Formula; Space group; Method; Remark; Result
Mo(110) deposited on ZnO(10−10); -; r2SCAN+rVV10 with HSE06 band edges; -; E_c − E_F at the interface -0.115 eV
trigonal AlAsO4(01-12) with a monoclinic ZnWO4(110) overlayer, lattice match 3; -; r2SCAN+rVV10 with HSE06 band edges; -; "E_v(ZnWO4) - E_v(AlAsO4) 0.530 eV; E_c(ZnWO4) - E_c(AlAsO4) -1.35 eV"
hexagonal AlTi4N3(0001)/orthorhombic ZrO2(100) stack, lattice match 4; -; r2SCAN+rVV10; this method failed a lab check: work of separation; separation work 2.88 J m-2
cubic YH2(110)/orthorhombic PtSi(101) stack; -; r2SCAN+rVV10; -; "separation work 2.10 J m-2; smallest cross-interface atomic separation 1.70 angstrom; Φ(YH2) − Φ(PtSi) -3.30 eV"
Ta6Co16Si7; Fm-3m; r2SCAN; -; ΔH_f -0.48 eV/atom
Au(111) deposited on LaAlO3(11−20); -; r2SCAN+rVV10; this method failed a lab check: a work of adhesion's change between two substrates; "ideal work of separation (W_sep) 0.790 J m-2; W_adh (upper limit 2 × metal surface energy) 0.792 J m-2; contact angle θ 111 deg"
Fm-3m Pd(100) on R3c LiTaO3(11-20); -; r2SCAN+rVV10; -; "smallest cross-interface atomic separation 2.04 angstrom; interface dipole (ID) 0.312 eV"
hexagonal WC(11-20)/orthorhombic Mg2SiO4(100) interface, lattice match 2; -; r2SCAN+rVV10 with HSE06 band edges; this method failed a lab check: a barrier's change between two metals on one substrate; "E_c − E_F at the interface 2.82 eV; E_F − E_v at the interface 3.96 eV"
orthorhombic Nb2B3(010)/hexagonal InGaO3(10-10) interface; -; r2SCAN+rVV10 with HSE06 band edges; this method failed a lab check: a barrier's change between two metals on one substrate; "E_c − E_F at the interface 0.182 eV; E_F − E_v at the interface 3.12 eV"
tetragonal Sn(100)/tetragonal IrO2(100) stack; -; r2SCAN+rVV10; -; "separation work 2.22 J m-2; smallest cross-interface atomic separation 2.07 angstrom; Φ(Sn) − Φ(IrO2) -2.04 eV"
tetragonal Cu2HgGeS4(001)/cubic Si(110) stack, lattice match 2; -; r2SCAN+rVV10; -; "separation work 1.22 J m-2; smallest cross-interface atomic separation 2.15 angstrom; interface dipole (ID) -0.324 eV"
orthorhombic BaSiO3(001) with an orthorhombic CaBr2(100) overlayer; -; r2SCAN+rVV10 with HSE06 band edges; -; "E_v(CaBr2) - E_v(BaSiO3) -0.168 eV; E_c(CaBr2) - E_c(BaSiO3) -0.743 eV"